DFT results

| crystal | symmetry | system | theory | DOS within ~0.2 eV of EF [states/eV per atom] |
|---|---|---|---|---|
| Ti3Sn | Pm-3m | +1% [111] uniaxial strain, lateral dimensions fixed | rSCAN | 1.245 |